DFT results

According to PET-OMAD-S (machine-learned potential), In5P2As2Sb [R3m] has a C44 of 22.96 GPa.